gaseous PtO(OH), name: hydroxooxoplatinum by G0W0@ωB97X-D3(BJ)//ωB97X-D3(BJ) (remark: not checked against measurements) → ionization energy of occupied level 13, counted from the highest, degenerate levels grouped 16.1 eV, ionization energy of occupied level 14, counted from the highest, degenerate levels grouped 18.6 eV, ionization energy of occupied level 15, counted from the highest, degenerate levels grouped 29.1 eV, ionization energy of occupied level 16, counted from the highest, degenerate levels grouped 30.4 eV, ionization energy of occupied level 17, counted from the highest, degenerate levels grouped 31.7 eV
clean Au(111) single-crystal surface, ordered monolayer of the phosphonic acid C11H26NO3P (R-PO(OH)2 → RPO3H* + ½ H2, R = 11-aminoundecyl), packing density 3.92 molecules/nm², 2 per supercell by rev-vdW-DF2 (remark: without the herringbone reconstruction) → number of gauche torsions along the tails, Ng 0 per cell, average number of bonds between adsorbate and surface, Nb 2 per molecule, bond length ⟨r(O_mol–Au_surf)⟩ 2.29 Å
uncovered (0001) face of ruthenium, band of the antisymmetric N-C stretch of CH bonded to two C and N (mixed with the rock of CH3 bonded to C; one mode per cell) at the reacting site after the step SiH3(NiPr2) → SiH3* + NiPr2*, 1.0 nm² surface cell by r2SCAN+rVV10 (remark: not checked against measurements; the product may have lower forms) → infrared band strength per cell for out-of-plane polarisation 0.0 km/mol
wurtzite GaN, pair made of a Zn-on-Ga substitution and a Mn-on-Ga substitution, charge -1, spin 2, about Cs symmetry, nucleus: Ga with 4 N at 1.92 to 1.96 Å, 3.16 Å from the atom with the most spin, mean of 2 alike by PBEsol on HSE06 geometries (remark: the isotropic part lacks core polarization) → A_iso(⁶⁹Ga) 13.7 MHz, anisotropic part (A∥ − a_iso)/2 of the ⁶⁹Ga hyperfine interaction 0.83 MHz
rhombohedral BaTiO₃ (#160), Si-on-Ti substitution by r2SCAN with HSE06 band edges (remark: a further charge may be stable) → sole stable charge state 0.00 e
6L WSe₂ stack with AbA BcB AbA CaC BcB CaC stacking, registry given bottom first, anions in caps by HSE06-D3(BJ) on r2SCAN+rVV10 geometries (remark: not checked against measurements) → change in electrostatic potential from the bottom vacuum to the top vacuum 48.4 mV, 2D polarization Pz (+z upward, normal to the layers) 0.429 pC/m
tetragonal (P42/nmc) HfO₂ co-doped with 9.38 at.% Y and 9.38 at.% V (cation basis), unstressed, disorder represented by a single Hf₂₆Y₃V₃O₆₄ quasirandom cell by PBEsol (remark: not checked against measurements) → smallest of the three pseudocubic lattice parameters 5.062 Å, bpc (apc ≤ bpc ≤ cpc) 5.092 Å, longest pseudocubic lattice constant 5.172 Å
a-InZnO (In:Zn = 2:1), O atom (bonded to 2 In and 2 Zn; 3.26 Å from the defect) at interstitial H (charge +1; as a hydroxyl; nearest metals Zn at 2.3 Å, Zn at 2.4 Å, In at 2.7 Å, Zn at 2.9 Å and In at 2.9 Å) by r2SCAN (remark: such values missed their lab check; a learned potential made the glass) → NQCC C_Q for ¹⁷O -1.68 MHz, η (EFG) 0.63
alpha-quartz SiO₂ (#154), pair made of a Sn-on-Si substitution and a Ge-on-Si substitution, M_tot = 0 μ_B at q = 0, M_tot = 1 μ_B at q = -1 by HSE06 (remark: the same atoms are lower as another defect; such energies were too low in their lab check) → Eem for electron capture at q = 0 (vertical, if radiative) 0.24 eV, E_opt (vertical), electron photoionization to the conduction band from charge -1 3.78 eV, vertical emission energy for radiative hole capture at charge state -1 4.04 eV, vertical optical transition energy for hole ionization at q = 0 7.59 eV
benzene adsorbed on bare monoclinic HfO2(-111), coverage 0.76 per nm², intact by rev-vdW-DF2//r2SCAN+rVV10 → adsorbate binding energy Eb (more negative = stronger binding) -0.73 eV
clean α-Al₂O₃(1-102) surface, surface Al atom (bonded to 5 O, and to O of the adsorbate; 0.3 Å below the adsorbate-free surface's top heavy atom; one of 2 alike) beside intact adsorbed acetylacetone (enol), adsorbed at a surface density of 0.82 × 10¹⁴ per cm² by r2SCAN+rVV10 (remark: at best metastable, as a reacted form is lower) → smallest bond length d(Al–O) 1.78 Å, length of the longest aluminum–oxygen bond 2.05 Å, substrate–adsorbate bond distance d(Al–O) 1.90 Å
cubic diamond (C), pair made of a substitutional Be atom and a substitutional Al atom, charge +1, spin 1, about C3v symmetry, nucleus: Be with 6 C at 1.66 to 1.85 Å and 1 Al at 1.94 Å, part of the defect, 3.46 Å from the atom with the most spin by DD-PBE0 on HSE06 geometries → isotropic part of the beryllium-9 hyperfine coupling tensor 0.67 MHz, dipolar hyperfine coupling constant T of ⁹Be (A∥ = a_iso + 2T) 0.07 MHz, ⁹Be nuclear quadrupolar coupling constant CQ 1.15 MHz, integrated spin magnetization in the atom's Voronoi volume 0.017 electrons
intermediate of the gas-phase reaction Mo(N(CH3)2)4 + cyclo[OSiH2OSiH2] → Mo(OSiH2OSiH2N(CH3)2)(N(CH3)2)3, singlet, with both the old and the new bonds; second reactant: a molecular model of a siloxane ring of two Si; surface modeled: silica by PW6B95-D3(BJ)//ωB97X-D3(BJ) (ωB97X-V for some structures) (remark: not checked against measurements) → enthalpy relative to the separated reactants at 298 K -86.6 kJ/mol
cubic Y₂O₃ (#206), pair made of a vacant Y site and a F-on-O substitution, defect charge -1, S = 1/2, Y position (6 × O, d_avg = 2.28 Å), ~C1 point symmetry by PBEsol on HSE06 geometries (remark: this charge is never the stable one) → total spin-up minus spin-down population of the F atoms 0.00 electrons, total spin-up minus spin-down population of the O atoms 1.02 electrons, total spin-up minus spin-down population of the Y atoms -0.02 electrons
Cl interstitial near the amorphous HfO₂/amorphous In₃GaZn₂O₈ interface, 0.3 Å from interface 2 on the a-In₃GaZn₂O₈ side, q = +1: 1 O + 1 Zn neighbours, q = -1: 2 Hf + 1 Zn neighbours by HSE06 (remark: one site in one model; a metastable level; the glass itself may hold the carrier; includes a wider rearrangement of the stack; the defect moves or rebonds away from this site; not converged with the cell's size; this method missed its lab check) → E(0/-1) − EV, with EV of amorphous In₃GaZn₂O₈ 0.85 eV, EC − Et (0/-1, a-In₃GaZn₂O₈) 1.42 eV, E(0/-1) − EV, with EV of amorphous HfO₂ 0.82 eV, EC − Et (0/-1, a-HfO₂) 4.73 eV
Si2CN4 (Aea2), La on C's site by r2SCAN with HSE06 band edges + a polaron self-interaction correction (remark: less sure for a partly filled d or f shell; the host's gap may be too narrow; this method missed its lab check) → trap level Et − Ev (0/-) 2.69 eV, trap depth Ec − Et (0/-) 3.08 eV
interstitial Rh atom in hydrogenated amorphous carbon (a-C:H) containing 36 at.% H, charge q = 0, average of all cells by DD-PBE0 on r2SCAN geometries (remark: not checked against measurements; the glass is a bond-switching model) → ΔE‡ for 10 Å migration from the lowest-energy site 2.56 eV
the reaction Si3H8* → SiH3SiHSiH3* + H* on Si-terminated tetragonal WSi2(112) precovered with 9.6 Si per nm², 1.24 nm² cell by r2SCAN+rVV10//rev-vdW-DF2 (remark: the same calculation in rev-vdW-DF2 missed its lab check on clean surfaces' barriers; it binds differently on the clean surface) → difference in gas-referenced transition-state energy between the covered and clean surfaces (covered − clean) -0.22 eV
hydrogen–nitrogen-vacancy complex in the vicinity of the Si(001)–Si₃N₄ interface, 0.3 angstroms inside the Si₃N₄ (amorphous) from interface 1 by HSE06 (remark: one site in one model; the defect moves or rebonds away from this site; the passivant doesn't stay bonded at the defect; includes a wider rearrangement of the stack; not checked against measurements) → reaction energy ΔE for passivation with a reservoir of H₂ molecules (Fermi level in the middle of the silicon band gap, negative when exothermic) 0.44 eV
gaseous YCl3(py), name: trichloro(pyridine)yttrium by r2SCAN-D4//ωB97X-D3(BJ) (remark: not checked against measurements) → vertical ionization potential 9.66 eV, adiabatic ionization energy 9.38 eV, VEA 1.07 eV, adiabatic electron affinity EA_ad 1.59 eV, vertical electron detachment energy of the anion 1.90 eV
aqueous cleavage of the Si-O bond of SiF-O at a bridgehead of the cage Si(OSiH2O)3SiH (a cluster model of SiO2) by H3PO4, 3 additional explicit water molecules, 1 M etchant, associative mechanism by r2SCAN-D4/SMD//B3LYP-D4 (remark: this method missed its lab check; the change with temperature is unreliable) → log10 of the pseudo-first-order Eyring rate constant per bond in s⁻¹ at 80 °C and 1 mol/L etchant 2.5, log10 of the pseudo-first-order Eyring rate constant per bond in s⁻¹ at 160 °C and 1 mol/L etchant 2.4
reaction Si2H6* → SiH3SiH2* + H* on Si-terminated PtSi(011) (axes b < a < c) precovered with 4.4 PF3 per nm², supercell area of 1.58 nm² by harmonic transition-state theory on rev-vdW-DF2 (remark: this method missed its lab check on clean surfaces' barriers; the layer rearranges into a lower form than its reference; the layer has a lower arrangement that the search missed; the barrier may be too high, as the path starts above the reactants' lowest state; counts from the reactant's rearranged layer; the top may be too high, as its layer is in a higher form than the reactant's; the search may have missed a lower arrangement of the layer) → lg(k_fwd/s⁻¹) at 200 °C -2.7, lg(k_fwd/s⁻¹) at 300 °C -0.3, lg(k_fwd/s⁻¹) at 400 °C 1.4
Si2Cl6 adsorbed on Si-terminated tetragonal MoSi2(112) precovered with 12.1 F per nm², 1.24 nm² cell by rev-vdW-DF2 (remark: this method missed its lab check on clean surfaces; the surface itself rearranges; may include a further rebuilding of the surface) → adsorption energy ΔE_ads (exothermic negative) -0.58 eV, E_ads − E_ads(clean surface), positive if weaker 0.00 eV
SiO2 on 4H-SiC(11-20), Si atom (bonded to 3 O at 1.59 to 1.63 Å and 1 Si at 2.39 Å; 1.1 Å from the defect's centre; 4.2 Å into the amorphous SiO2 from the interface) at an O vacancy (charge 0; 3.1 Å into the amorphous SiO2 from the interface) in a stack by PBEsol ΔSCF on HSE06 geometries (remark: atoms' shifts narrowly missed their lab check; one small model of the interface; the frozen core made Si's shifts 12% too large in test molecules) → Si 2p BE shift vs. the same atom without the defect -0.61 eV, contribution of initial-state effects to the silicon 2p XPS shift compared with the same atom without the defect -0.09 eV, final-state component of the Si 2p CLS vs. the same atom in the defect-free cell -0.52 eV